Computed values

We ran SCAN+rVV10 on CaAs [P-62m] (remark: doubtful: it includes the strain energy of another functional's geometry) and found that its formation energy from the elements is -1.25 eV atom⁻¹.
When La2IrAg [R-3m] is calculated with r²SCAN+SOC, the formation energy from the elements is -0.53 eV atom⁻¹.
We ran MACE-MPA-0 (machine-learned potential) on MnAl2Ga [P4_2/mnm] and found that its formation energy from the elements is -0.22 eV atom⁻¹.
When Ti3VC3 [Cmcm] is calculated with r²SCAN, the formation energy from the elements is -0.87 eV atom⁻¹.
We ran SevenNet-0 (machine-learned potential) on Ti6Ni2N [C2/m] and found that its formation energy from the elements is -0.66 eV atom⁻¹.
We ran MACE-MPA-0 (machine-learned potential) on scandium niobate [C2/c] and found that its formation energy from the elements is -3.14 eV atom⁻¹.
We ran PBEsol on AlGa3As3Sb [Cm] and found that its formation energy from the elements is -0.25 eV atom⁻¹.
When Ti3Rh2Pd [P4/mmm] is calculated with MACE-MPA-0 (machine-learned potential), the formation energy from the elements is -0.68 eV atom⁻¹.
When TaTi3Co12 [Immm] is calculated with PET-OMat-S (machine-learned potential), the formation energy from the elements is -0.19 eV atom⁻¹.
We ran optB88-vdW on TaNbNi2Pt2 [Pmm2] (remark: doubtful: it includes the strain energy of another functional's geometry) and found that its formation energy from the elements is -0.50 eV atom⁻¹.
We ran PBEsol on Ho2SbO2 [I4/mmm] and found that its formation energy from the elements is -2.61 eV atom⁻¹.
When IrAu2Zn5 [I4/mmm] is calculated with HSE06 (remark: doubtful: it includes the strain energy of another functional's geometry), the formation energy from the elements is -0.25 eV atom⁻¹.